First-principles data

ScZrRuPt (F-43m, #216) (biaxial ε_∥ = +1%, (001) plane) was studied in PET-OMat-S (machine-learned potential) (remark: without LO-TO splitting), where its highest Γ-point phonon frequency equals 245 1/cm.

In7N2P4As (R3m) (-0.75% uniaxial strain along [11-20]) was studied in r2SCAN (remark: without LO-TO splitting), where its highest Γ-point phonon frequency equals 516 1/cm.

Fe2C (I4/mcm, #140) (using the Fe2B cell parameters) was studied in r2SCAN (remark: without LO-TO splitting), where its highest Γ-point phonon frequency equals 450 1/cm.

Within PBEsol, Na2TaNbO6 (Imm2) (remark: without LO-TO splitting) is found to have a highest Γ-point phonon frequency of 949 1/cm.

Within r2SCAN, AgBTe2 (Cc, #9) (4 GPa) (remark: doubtful: it relaxed to a cell whose proportions differ from the given one's by over 8%; without LO-TO splitting) is found to have a highest Γ-point phonon frequency of 729 1/cm.

MnSe2 (P63/mmc) was studied in rVV10 (remark: not the ground state; doubtful: it relaxed to a cell whose proportions differ from the given one's by over 8%; without LO-TO splitting), where its highest Γ-point phonon frequency equals 298 1/cm.

Within PBEsol, Mn2Ge (P63/mmc) (+1% biaxial strain in the (0001) plane, other dimensions held) (remark: without LO-TO splitting) is found to have a highest Γ-point phonon frequency of 291 1/cm.

BaAuIn3 (I4mm, #107) was studied in HSE06 (remark: without LO-TO splitting), where its highest Γ-point phonon frequency equals 146 1/cm.

Ti2WMoS2Se6 (Pmm2, #25) (biaxial ε_∥ = -2%, (010) plane) was studied in r2SCAN+D3(BJ) (remark: without LO-TO splitting), where its highest Γ-point phonon frequency equals 399 1/cm.

Within PBEsol, GeSn2 (P3m1) (+4.5% uniaxial strain along [0001]) (remark: without LO-TO splitting) is found to have a highest Γ-point phonon frequency of 211 1/cm.

Cs2KAuF6 (Fm-3m, #225) (using the Cs2KCuF6 cell parameters) was studied in PBEsol (remark: doubtful: the cells may be in different spin or electronic states, so their differences needn't come from the stated change; without LO-TO splitting), where its highest Γ-point phonon frequency equals 520 1/cm.

Within r2SCAN, GdCuOSe (P4/nmm, #129) (+2.25% [100] uniaxial strain) (remark: without LO-TO splitting) is found to have a highest Γ-point phonon frequency of 494 1/cm.